Computed values

PET-OMat-S (machine-learned potential) run on Cs3I2ORb (Immm, no. 71), ε_biax = +1% in the (001) plane finished: average volume per atom = 48 Å3/atom
AM05 run on Cl4HLi5 (I4/mmm, no. 139), +1% [110] uniaxial strain finished: average volume per atom = 16 Å3/atom
r2SCAN run on Au3Mg (I4/mmm, no. 139), -1% [001] uniaxial strain finished: theoretical energy band gap = 0.0 eV
MACE-MPA-0+D3(BJ) (machine-learned potential) run on AuBi2CuO2S2 (P-4m2, no. 115) finished: ΔHf = -0.8 eV per atom